{"formula": "a-InGeSe (atomic ratio In:Ge:Se = 12:16:72)", "xc": "r²SCAN+rVV10", "remark": "a learned potential made the glass", "ρ [g cm⁻³]": 4.593, "elastic modulus [GPa]": 18.7, "CN_avg": 2.76, "average nearest-neighbor bond length [Å]": 2.486, "E_form [eV atom⁻¹]": -0.248}
{"formula": "amorphous Ge50Ga18Se32", "xc": "r²SCAN+rVV10", "remark": "a learned potential made the glass", "ρ [g cm⁻³]": 5.000, "elastic modulus [GPa]": 59.3, "CN_avg": 3.54, "average nearest-neighbor bond length [Å]": 2.469, "E_form [eV atom⁻¹]": -0.145}
{"formula": "a-Ti16.4Ta14.5O69.1", "xc": "r²SCAN+rVV10", "remark": "a learned potential made the glass", "ρ [g cm⁻³]": 5.881, "elastic modulus [GPa]": 106, "average cation coordination number": 5.60, "average nearest-neighbor bond length [Å]": 1.948, "E_form [eV atom⁻¹]": -3.15}
{"formula": "a-GeAs4Se5", "xc": "r²SCAN+rVV10", "remark": "a learned potential made the glass", "ρ [g cm⁻³]": 4.377, "elastic modulus [GPa]": 15.8, "CN_avg": 2.61, "average nearest-neighbor bond length [Å]": 2.430, "E_form [eV atom⁻¹]": -0.0558}
{"formula": "a-GaSbTeSe (atomic ratio Ga:Sb:Te:Se = 7:18:16:59)", "xc": "r²SCAN+rVV10", "remark": "a learned potential made the glass", "ρ [g cm⁻³]": 5.073, "elastic modulus [GPa]": 20.1, "average nearest-neighbor bond length [Å]": 2.577, "E_form [eV atom⁻¹]": -0.147}
{"formula": "amorphous Zr80Y13Al7 oxide", "xc": "r²SCAN+rVV10", "remark": "a learned potential made the glass", "ρ [g cm⁻³]": 5.340, "elastic modulus [GPa]": 131, "average cation coordination number": 6.38, "average nearest-neighbor bond length [Å]": 2.144, "E_form [eV atom⁻¹]": -3.66}
{"formula": "a-Sn16.7Hf10Si6.7O66.7", "xc": "r²SCAN+rVV10", "remark": "a learned potential made the glass", "ρ [g cm⁻³]": 6.596, "elastic modulus [GPa]": 119, "average cation coordination number": 5.65, "average nearest-neighbor bond length [Å]": 2.019, "E_form [eV atom⁻¹]": -2.53}
{"formula": "a-AsSeS (atomic ratio As:Se:S = 27:42:31)", "xc": "r²SCAN+rVV10", "remark": "a learned potential made the glass", "ρ [g cm⁻³]": 3.702, "elastic modulus [GPa]": 14.1, "CN_avg": 2.27, "average nearest-neighbor bond length [Å]": 2.327, "E_form [eV atom⁻¹]": 0.00348}
{"formula": "amorphous Al52Si48 oxide", "xc": "r²SCAN+rVV10", "remark": "a learned potential made the glass", "ρ [g cm⁻³]": 2.641, "elastic modulus [GPa]": 93.6, "average cation coordination number": 4.18, "average nearest-neighbor bond length [Å]": 1.717, "E_form [eV atom⁻¹]": -3.04}
{"formula": "a-Zr–Hf–O–N (20 at.% Zr, 15.7 at.% Hf, 49.4 at.% O and 14.8 at.% N)", "xc": "r²SCAN+rVV10", "remark": "a learned potential made the glass", "ρ [g cm⁻³]": 7.202, "elastic modulus [GPa]": 130, "average cation coordination number": 6.11, "average nearest-neighbor bond length [Å]": 2.128, "E_form [eV atom⁻¹]": -3.18}
{"formula": "amorphous Hf75Al25 oxynitride with 11% N", "xc": "r²SCAN+rVV10", "remark": "a learned potential made the glass", "ρ [g cm⁻³]": 8.353, "elastic modulus [GPa]": 151, "average cation coordination number": 5.86, "average nearest-neighbor bond length [Å]": 2.060, "E_form [eV atom⁻¹]": -3.36}
{"formula": "amorphous FeTaP alloy (atomic ratio Fe:Ta:P = 70:6:24)", "xc": "r2SCAN", "remark": "a learned potential made the glass", "ρ [g cm⁻³]": 7.871, "CN_avg": 12.0, "average nearest-neighbor bond length [Å]": 2.579, "E_form [eV atom⁻¹]": -0.159}
{"formula": "amorphous NiSi alloy (atomic ratio Ni:Si = 79:21)", "xc": "r2SCAN", "remark": "a learned potential made the glass", "ρ [g cm⁻³]": 8.056, "CN_avg": 12.1, "average nearest-neighbor bond length [Å]": 2.464, "E_form [eV atom⁻¹]": -0.250}
{"formula": "a-GeAsSe (atomic ratio Ge:As:Se = 35:33:32)", "xc": "r²SCAN+rVV10", "remark": "a learned potential made the glass", "ρ [g cm⁻³]": 4.802, "elastic modulus [GPa]": 32.8, "CN_avg": 3.05, "average nearest-neighbor bond length [Å]": 2.456, "E_form [eV atom⁻¹]": -0.0356}
{"formula": "a-Hf–Y–O–N (27.5 at.% Hf, 11.8 at.% Y, 36.4 at.% O and 24.3 at.% N)", "xc": "r²SCAN+rVV10", "remark": "a learned potential made the glass", "ρ [g cm⁻³]": 8.392, "elastic modulus [GPa]": 139, "average cation coordination number": 5.89, "average nearest-neighbor bond length [Å]": 2.190, "E_form [eV atom⁻¹]": -2.91}
{"formula": "a-GeAsSeS (atomic ratio Ge:As:Se:S = 20:19:37:24)", "xc": "r²SCAN+rVV10", "remark": "a learned potential made the glass", "ρ [g cm⁻³]": 3.744, "elastic modulus [GPa]": 17.8, "CN_avg": 2.59, "average nearest-neighbor bond length [Å]": 2.348, "E_form [eV atom⁻¹]": -0.158}
{"formula": "amorphous Bi39Hf31Te30 oxide", "xc": "r²SCAN+rVV10", "remark": "a learned potential made the glass", "ρ [g cm⁻³]": 7.823, "elastic modulus [GPa]": 60.8, "average cation coordination number": 5.40, "average nearest-neighbor bond length [Å]": 2.172, "E_form [eV atom⁻¹]": -2.04}
{"formula": "amorphous Fe63Ni23Nb14", "xc": "r2SCAN", "remark": "a learned potential made the glass", "ρ [g cm⁻³]": 8.147, "CN_avg": 12.7, "average nearest-neighbor bond length [Å]": 2.627, "E_form [eV atom⁻¹]": 0.0763}
{"formula": "a-In21.3Zn14.5W4.4O59.8", "xc": "r²SCAN+rVV10", "remark": "a learned potential made the glass", "ρ [g cm⁻³]": 6.684, "elastic modulus [GPa]": 104, "average cation coordination number": 5.20, "average nearest-neighbor bond length [Å]": 2.080, "E_form [eV atom⁻¹]": -1.80}
{"formula": "a-GeAsTeS (atomic ratio Ge:As:Te:S = 14:7:23:56)", "xc": "r²SCAN+rVV10", "remark": "a learned potential made the glass", "ρ [g cm⁻³]": 3.534, "elastic modulus [GPa]": 15.6, "CN_avg": 2.40, "average nearest-neighbor bond length [Å]": 2.344, "E_form [eV atom⁻¹]": -0.0806}
{"formula": "amorphous Ge21Se68Te11", "xc": "r²SCAN+rVV10", "remark": "a learned potential made the glass", "ρ [g cm⁻³]": 4.394, "elastic modulus [GPa]": 14.7, "CN_avg": 2.43, "average nearest-neighbor bond length [Å]": 2.415, "E_form [eV atom⁻¹]": -0.103}
{"formula": "amorphous FeTaB alloy (atomic ratio Fe:Ta:B = 66:19:15)", "xc": "r2SCAN", "remark": "a learned potential made the glass", "ρ [g cm⁻³]": 10.04, "CN_avg": 12.2, "average nearest-neighbor bond length [Å]": 2.575, "E_form [eV atom⁻¹]": 0.0611}
{"formula": "amorphous Ge15Sb14Te71", "xc": "r²SCAN+rVV10", "remark": "a learned potential made the glass", "ρ [g cm⁻³]": 5.662, "elastic modulus [GPa]": 21.3, "CN_avg": 2.59, "average nearest-neighbor bond length [Å]": 2.782, "E_form [eV atom⁻¹]": 0.0493}
{"formula": "amorphous Al47Y26Si14B13 oxynitride with 32% N", "xc": "r²SCAN+rVV10", "remark": "a learned potential made the glass", "ρ [g cm⁻³]": 3.632, "elastic modulus [GPa]": 125, "average cation coordination number": 4.56, "average nearest-neighbor bond length [Å]": 1.961, "E_form [eV atom⁻¹]": -2.64}
{"formula": "a-Si–Al–Zr–O–N (14.9 at.% Si, 14.5 at.% Al, 9.8 at.% Zr, 40.8 at.% O and 20.1 at.% N)", "xc": "r²SCAN+rVV10", "remark": "a learned potential made the glass", "ρ [g cm⁻³]": 3.705, "elastic modulus [GPa]": 148, "average cation coordination number": 4.72, "average nearest-neighbor bond length [Å]": 1.896, "E_form [eV atom⁻¹]": -2.53}
{"formula": "a-Ti17.4La9.1Si8.4O65.2", "xc": "r²SCAN+rVV10", "remark": "a learned potential made the glass", "ρ [g cm⁻³]": 4.299, "elastic modulus [GPa]": 96.3, "average cation coordination number": 5.66, "average nearest-neighbor bond length [Å]": 2.093, "E_form [eV atom⁻¹]": -3.37}
{"formula": "amorphous Si65Ba35 oxide", "xc": "r²SCAN+rVV10", "remark": "a learned potential made the glass", "ρ [g cm⁻³]": 3.682, "elastic modulus [GPa]": 55.1, "average cation coordination number": 5.26, "average nearest-neighbor bond length [Å]": 2.227, "E_form [eV atom⁻¹]": -3.13}
{"formula": "a-Ti25.3Hf6.5Ba2.4O65.9", "xc": "r²SCAN+rVV10", "remark": "a learned potential made the glass", "ρ [g cm⁻³]": 5.228, "elastic modulus [GPa]": 116, "average cation coordination number": 6.09, "average nearest-neighbor bond length [Å]": 2.082, "E_form [eV atom⁻¹]": -3.40}
{"formula": "a-Ta25.1Ge4.1O70.8", "xc": "r²SCAN+rVV10", "remark": "a learned potential made the glass", "ρ [g cm⁻³]": 6.909, "elastic modulus [GPa]": 82.9, "average cation coordination number": 5.33, "average nearest-neighbor bond length [Å]": 1.924, "E_form [eV atom⁻¹]": -2.86}
{"formula": "amorphous Ge47Te34S19", "xc": "r²SCAN+rVV10", "remark": "a learned potential made the glass", "ρ [g cm⁻³]": 4.904, "elastic modulus [GPa]": 28.6, "CN_avg": 2.94, "average nearest-neighbor bond length [Å]": 2.589, "E_form [eV atom⁻¹]": -0.0284}
{"formula": "amorphous Si89La11 oxide", "xc": "r²SCAN+rVV10", "remark": "a learned potential made the glass", "ρ [g cm⁻³]": 2.752, "elastic modulus [GPa]": 67.8, "average cation coordination number": 4.20, "average nearest-neighbor bond length [Å]": 1.749, "E_form [eV atom⁻¹]": -3.05}
{"formula": "amorphous Sn40Zn39Si21 oxide", "xc": "r²SCAN+rVV10", "remark": "a learned potential made the glass", "ρ [g cm⁻³]": 5.339, "elastic modulus [GPa]": 105, "average cation coordination number": 4.86, "average nearest-neighbor bond length [Å]": 1.964, "E_form [eV atom⁻¹]": -1.97}